Computed values

Formula & Case & Theory & Remark & Result \\
\hline
a free-standing (110) film of 8 cation layers cut from cubic (Fm-3m) ZrO2 & with 3 H2O taken up on each face per 36 Å² cell & r2SCAN on r2SCAN+rVV10 geometries & not checked against measurements & E_rel of the parent crystal (reference: bulk monoclinic P21/c) 167.6 meV per cation \\
[In(C3H4N2)(OH)(H2O)4]²⁺ complex in water & octahedral, singlet, ligand bound by 1 ring N, protonated at ring N; ligand, in any protonation state: pyrazole & ωB97M-V/SMD//B3LYP-D4 with 12 explicit outer waters & a structure keeps a stray imaginary mode & total intrinsic atomic orbital (IAO) charge on the outer waters 0.57 e \\
clean (0001) facet of α-phase Al2O3 & ordered monolayer of the amine C4H11N (R-NH2 → RNH2*, R = butyl), molecular coverage 3.41 nm⁻², 2 per periodic cell & optB88-vdW on rev-vdW-DF2 geometries & not checked against measurements & SAM formation energy per molecule vs the unfunctionalized surface and gas-phase precursor (negative if exothermic) -2.23 eV \\
a 2-atom Ir cluster on Si(100)-(2×1), with one Cl on each dimer atom & lowest form found, including any reaction with the surface & rev-vdW-DF2 & the same calculation in r2SCAN+rVV10 missed its lab check; an atom lies within the surface; may include a change of the surface itself; includes the cost of raising sunken adatoms to the surface; it reacts with the surface, and a lower structure may well be missing & binding energy per atom relative to isolated adatoms (positive = bound) 0.41 eV \\
hydroxylated (-111) surface of monoclinic HfO2 with 2.3 terminal and 2.3 bridging OH groups per nm² & Br atom (bonded to Hf, and to Hf of the surface; one of 3 alike) of intact adsorbed HfBr4, coverage 0.76 × 10¹⁴ cm⁻² & r2SCAN ΔSCF on r2SCAN+rVV10 geometries & not checked against measurements; at best metastable, as a reacted form is lower; a bond of the surface opens & chemical shift ΔE_b of the bromine 3d5/2 binding energy relative to bromine bonded to hafnium in HfBr4 vapour -2.25 eV; Br 3d5/2 CLS in the initial-state approximation, relative to Br bonded to Hf in isolated HfBr4 molecules -0.95 eV; Br 3d5/2 core-level shift minus its initial-state part, relative to Br bonded to Hf in gas-phase HfBr4 -1.30 eV \\
decomposition of adsorbed cyclo[CH2CH2CH2CH2CH2CH2] to adsorbed cyclo[CH2CH2CH2CH2CH2CH] and adsorbed H on Si-terminated tetragonal WSi2(112) & - & r2SCAN+rVV10//rev-vdW-DF2 & the same calculation in rev-vdW-DF2 missed its lab check & reaction barrier measured from the adsorbed reactant 1.28 eV; transition-state energy referenced to the vapor-phase reactant 0.80 eV \\
first transition state in the aqueous oxidation of the Si-Si bond of Si(SiH3)2(OH)-SiH3 (a cluster model of silicon) by HO2⁻ & 3 further explicit waters, etchant at 1 mol/L, multistep oxidation; at this point: Si-O forms & B3LYP-D4/C-PCM & - & distance between the central Si and the leaving Si 2.388 Å; abs(ν_imag) 92 1/cm; Si···O distance for the bond being formed 2.303 Å; entering group–reaction centre–leaving group angle 177 deg \\
Rh_Ta substitutional defect in amorphous Ta50N32O18 & mean of the per-site values & PBEsol on r2SCAN geometries & not checked against measurements; a learned potential made the glass & E_f of the substitutional defect relative to bulk Rh and bulk Ta 0.82 eV \\